Simulation summary

Crystal	System	Functional	Remark	ω_max(Γ) [cm⁻¹]
H₂ZnO₂	two-dimensional crystal, ε_biax = +0.5% in plane	DFT-PBEsol	without LO-TO splitting	3780